Computed values

crystal  method  remark  adsorption energy at the base of the step, with respect to an isolated atom (negative means binding) [eV]
single W adatom at a square-microfacet (A-type) step on the Ag(111) surface  RPBE  the same calculation in r2SCAN+rVV10 missed its lab check on metal adatoms; the adatom is metastable, as it's lower once it enters or rearranges the surface  -2.638
isolated Pd adatom at the B-type step (triangular microfacet) on Au(111)  r²SCAN+rVV10  this method missed its lab check on metal adatoms  -3.978